First-principles data

formula & space group & system & functional & remark & result & experiment \\
\hline
rhombohedral FePt (11-20) surface & R-3m, #166 & 6.7 Å thick & DFT (PBEsol) & - & density of states within about 0.2 eV of the Fermi level 1.018 states/eV per atom; spin polarisation near the Fermi level -46.09 %; largest spin moment on one atom 3.052 μB & - \\
PdNiSi2 & P21/m & (001) surface, 11.8 Å film & DFT (r2SCAN) & - & density of states within about 0.2 eV of the Fermi level 0.383 states/eV per atom & - \\
orthorhombic ScGe & Cmcm, #63 & - & DFT (LDA) & - & density of states within about 0.2 eV of the Fermi level 0.514 states/eV per atom; mean Fermi velocity 4.299 10⁵ m/s & - \\
monoclinic Ti$_3$SeS$_2$ & Cm, #8 & - & DFT (PBEsol) & doubtful & density of states within about 0.2 eV of the Fermi level 0.190 states/eV per atom & - \\
hexagonal close-packed Zr (10-10) surface & - & 11.0 Å thick & DFT (PBE) & - & density of states within about 0.2 eV of the Fermi level 1.356 states/eV per atom & - \\
hexagonal NbSe$_2$ & P6$_3$/mmc, #194 & sheet, 4 ML & DFT (LDA) & - & density of states within about 0.2 eV of the Fermi level 0.680 states/eV per atom & - \\
orthorhombic TiVSi$_4$ (010) surface & Amm2, #38 & 3.5 Å thick & DFT (PBE) & - & density of states within about 0.2 eV of the Fermi level 1.258 states/eV per atom & - \\
C54 TiSi2 & Fddd & - & AM05 & - & density of states within about 0.2 eV of the Fermi level 0.358 states/eV per atom & - \\
monoclinic NaHfGa$_8$ (010) surface & C2/m, #12 & 4.5 Å thick & DFT (PBE) & - & density of states within about 0.2 eV of the Fermi level 0.442 states/eV per atom & - \\
MnNiAs & F-43m & (110) surface, 4.0 Å film & DFT (r2SCAN) & - & density of states within about 0.2 eV of the Fermi level 0.662 states/eV per atom; spin polarisation near the Fermi level 11.88 %; largest spin moment on one atom 4.127 μB & - \\
hcp Hf (10-10) surface & P6$_3$/mmc, #194 & 11.0 Å thick & DFT (r2SCAN) & - & density of states within about 0.2 eV of the Fermi level 1.231 states/eV per atom & - \\
Hf4ZrN5 & Immm & (010) surface, 6.8 Å film & DFT (PBE) & doubtful & density of states within about 0.2 eV of the Fermi level 0.403 states/eV per atom & - \\
orthorhombic WMo (010) surface & Cmmm, #65 & 8.9 Å thick & rev-vdW-DF2 & - & density of states within about 0.2 eV of the Fermi level 0.833 states/eV per atom & - \\
hexagonal Pd$_2$BiSb & P-6m2, #187 & - & DFT (PBE) & - & density of states within about 0.2 eV of the Fermi level 0.489 states/eV per atom; mean Fermi velocity 7.843 10⁵ m/s & - \\
HfTiN2 & P-3m1 & (10-10) surface, 5.3 Å film & DFT (LDA) & - & density of states within about 0.2 eV of the Fermi level 0.299 states/eV per atom & - \\
tetragonal HfZrC$_2$ (110) surface & P4/mmm, #123 & 7.0 Å thick & DFT (PBE) & - & density of states within about 0.2 eV of the Fermi level 0.195 states/eV per atom & - \\
1T-TaS$_2$ & - & sheet, 4 ML & optB88-vdW & - & density of states within about 0.2 eV of the Fermi level 0.520 states/eV per atom & - \\
GeNiSi & F-43m & (110) surface, 5.9 Å film & DFT (PBE) & - & density of states within about 0.2 eV of the Fermi level 0.556 states/eV per atom & - \\
BaMoS3 & P63/mmc & (10-10) surface, 11.5 Å film & DFT (PBEsol) & - & density of states within about 0.2 eV of the Fermi level 0.476 states/eV per atom; spin polarisation near the Fermi level 70.87 %; largest spin moment on one atom 0.833 μB & - \\
tetragonal SrScSi$_4$ & I-4m2, #119 & - & DFT (r2SCAN) & - & density of states within about 0.2 eV of the Fermi level 0.338 states/eV per atom & - \\
tetragonal ScAuGe (100) surface & P4/nmm, #129 & 9.5 Å thick & DFT (PBE) & - & density of states within about 0.2 eV of the Fermi level 0.388 states/eV per atom & - \\
L11 CoPt & - & - & DFT (PBE) & - & density of states within about 0.2 eV of the Fermi level 1.086 states/eV per atom; mean Fermi velocity 3.856 10⁵ m/s; spin polarisation near the Fermi level -65.72 %; largest spin moment on one atom 1.952 μB & CoPt (CuAuI type, P4/mmm): ordered moment = 1.6 μB (for Co, ordered) \\
MnP-type PdSi & Pnma & (001) surface, 18.3 Å film & DFT (PBE) & - & density of states within about 0.2 eV of the Fermi level 0.338 states/eV per atom & - \\
orthorhombic VOCl & Pmmn, #59 & sheet, 1L nanosheet & rev-vdW-DF2 & - & density of states within about 0.2 eV of the Fermi level 0.789 states/eV per atom; spin polarisation near the Fermi level 100 %; largest spin moment on one atom 1.871 μB & - \\